Computed values

Sr2CuO2Br2 (space group I4/mmm, tetragonal) / r²SCAN+rVV10 / density ρ: 5.26 g/cm^3 / ΔE vs. competing phases: -39 meV atom⁻¹ / E_coh: 4.62 eV/atom
FeAuO2 (space group R-3m, rhombohedral) / r2SCAN meta-GGA / density ρ: 9.55 g/cm^3 / ΔE vs. competing phases: 39 meV atom⁻¹ / E_coh: 4.49 eV/atom
Lu2HfO5 (space group C2/c, monoclinic) / DFT (PBE) / density ρ: 9.09 g/cm^3 / ΔE vs. competing phases: 41 meV atom⁻¹ / E_coh: 7.26 eV/atom
SrVF6 (space group R-3, rhombohedral) / r²SCAN+rVV10 / density ρ: 4.30 g/cm^3 / ΔE vs. competing phases: -56 meV atom⁻¹ / E_coh: 5.16 eV/atom
ScNiAs (space group R3m), no spin / r2SCAN meta-GGA / density ρ: 6.23 g/cm^3 / E_coh: 4.91 eV/atom / DOS at the Fermi level: 0.035 per eV per atom
lutetium arsenate (LuAsO4) (space group Cmcm, orthorhombic) / DFT (PBE) / density ρ: 6.65 g/cm^3 / ΔE vs. competing phases: 66 meV atom⁻¹ / E_coh: 5.53 eV/atom
RbBaTa2S6 (space group P-3m1, trigonal) / r2SCAN meta-GGA / density ρ: 5.21 g/cm^3 / ΔE vs. competing phases: 14 meV atom⁻¹ / E_coh: 5.21 eV/atom
Er2Ir6B (space group Fm-3m, cubic) / DFT (PBE) / density ρ: 17.98 g/cm^3 / ΔE vs. competing phases: -51 meV atom⁻¹ / DOS at the Fermi level: 0.44 per eV per atom
Cs2AgAuCl6 (space group P4/mmm) / r²SCAN+rVV10 / density ρ: 4.67 g/cm^3 / ΔE vs. competing phases: 18 meV atom⁻¹ / E_coh: 3.01 eV/atom / DOS at the Fermi level: 0.13 per eV per atom
RbAgAu2Te2 (space group Cmme, orthorhombic) / r²SCAN+rVV10 / density ρ: 7.78 g/cm^3 / E_coh: 3.15 eV/atom
Fe2Co3IrSi2 (space group P-4m2, tetragonal) / r2SCAN meta-GGA / density ρ: 9.52 g/cm^3 / ΔE vs. competing phases: 52 meV atom⁻¹ / E_coh: 5.39 eV/atom / DOS at the Fermi level: 0.38 per eV per atom
LiCuNiF6 (space group R3, rhombohedral) / r²SCAN+U / density ρ: 4.17 g/cm^3